intermetallic TiMo (Cmmm), (010)-oriented surface, 11.6 Å thick film by DFT-LDA -> density of states within about 0.2 eV of the Fermi energy 1.173 states/eV per atom
chromium iron telluride (CrFeTe₂) (P-3m1) by RPBE -> density of states within about 0.2 eV of the Fermi energy 0.447 states/eV per atom, mean Fermi speed 3.995 10⁵ m/s, degree of spin polarisation around EF 77.31 %, max. atomic spin moment ms 2.887 μ_B
intermetallic CoFe (Imma), (001)-oriented surface, 7.9 Å thick film by DFT-LDA -> density of states within about 0.2 eV of the Fermi energy 0.861 states/eV per atom, degree of spin polarisation around EF -57.20 %, max. atomic spin moment ms 2.852 μ_B
orthorhombic PtGe, (001)-oriented surface, 6.1 Å thick film by optB88-vdW -> density of states within about 0.2 eV of the Fermi energy 0.507 states/eV per atom
Ni, (110) film, about 9 Å thick by GGA-PBE -> density of states within about 0.2 eV of the Fermi energy 1.901 states/eV per atom, degree of spin polarisation around EF -81.13 %, max. atomic spin moment ms 0.753 μ_B
lanthanum nickel silicide (LaNi₂Si₂) (I4/mmm) by GGA-PBEsol -> density of states within about 0.2 eV of the Fermi energy 0.753 states/eV per atom
intermetallic TaW₃ (Fm-3m) by GGA-PBEsol -> density of states within about 0.2 eV of the Fermi energy 0.381 states/eV per atom, mean Fermi speed 7.951 10⁵ m/s
intermetallic CoCu₂ (I4/mmm), (110)-oriented surface, 3.5 Å thick film by GGA-PBEsol -> density of states within about 0.2 eV of the Fermi energy 0.725 states/eV per atom, degree of spin polarisation around EF -52.07 %, max. atomic spin moment ms 1.770 μ_B
rock-salt HfN (Fm-3m), (001)-oriented surface, 6.7 Å thick film by WC -> density of states within about 0.2 eV of the Fermi energy 0.313 states/eV per atom
intermetallic Ru₂Rh (C2/m), (001)-oriented surface, 18.4 Å thick film by BLYP -> density of states within about 0.2 eV of the Fermi energy 1.121 states/eV per atom
intermetallic CoPt (R-3m), (11-20)-oriented surface, 6.6 Å thick film by DFT-LDA -> density of states within about 0.2 eV of the Fermi energy 1.326 states/eV per atom, degree of spin polarisation around EF -59.37 %, max. atomic spin moment ms 1.920 μ_B
rhenium cobalt silicide (ReCoSi₂) (P2₁), (001)-oriented surface, 14.0 Å thick film by GGA-PBEsol -> density of states within about 0.2 eV of the Fermi energy 0.614 states/eV per atom
barium tantalum sulfide (BaTaS₃), (10-10)-cut slab, thickness of about 12 Å, with substitution of the outermost S by O by GGA-PBE (remark: doubtful) -> density of states within about 0.2 eV of the Fermi energy 0.254 states/eV per atom
intermetallic AuCuSn₂, (010)-cut slab, film thickness ca. 11 Å, {0001} surface in the underlying hexagonal setting by GGA-PBEsol -> density of states within about 0.2 eV of the Fermi energy 0.536 states/eV per atom
intermetallic FeCoNi, (010)-cut slab, ~9 Å thick, indexed on the ordered crystal's axes, outermost Fe replaced by Ru by r2SCAN meta-GGA -> density of states within about 0.2 eV of the Fermi energy 1.060 states/eV per atom, degree of spin polarisation around EF -60.51 %, max. atomic spin moment ms 2.940 μ_B
CuSbS₂ (Pmn2₁), (100)-oriented surface, 7.7 Å thick film by GGA-PBEsol (remark: doubtful) -> density of states within about 0.2 eV of the Fermi energy 0.184 states/eV per atom
MnP-type NiSi (Pnma), (010)-oriented surface, 8.4 Å thick film by GGA-PBE -> density of states within about 0.2 eV of the Fermi energy 0.408 states/eV per atom
2H-NbSe₂, two-dimensional crystal, 1 layer thick by rev-vdW-DF2 -> density of states within about 0.2 eV of the Fermi energy 0.934 states/eV per atom
TiCu2 (Cmcm), (001) surface, 6.5 Å film by GGA-PBEsol -> density of states within about 0.2 eV of the Fermi energy 0.911 states/eV per atom
C11b HfPd₂, (110)-oriented surface, 9.7 Å thick film by GGA-PBE -> density of states within about 0.2 eV of the Fermi energy 0.551 states/eV per atom
GeSSe (P2/m), two-dimensional crystal, 3-layer slab by DFT-LDA (remark: doubtful) -> density of states within about 0.2 eV of the Fermi energy 0.148 states/eV per atom
cubic ZrN, (001)-oriented surface, 11.5 Å thick film by GGA-PBE -> density of states within about 0.2 eV of the Fermi energy 0.355 states/eV per atom
iridium copper germanide (IrCuGe₂) (Pnnm), (010)-oriented surface, 6.6 Å thick film by GGA-PBEsol -> density of states within about 0.2 eV of the Fermi energy 0.576 states/eV per atom
SrRuO3 (Pnma), (001) surface, 8.3 Å film by PBE+rVV10L -> density of states within about 0.2 eV of the Fermi energy 0.869 states/eV per atom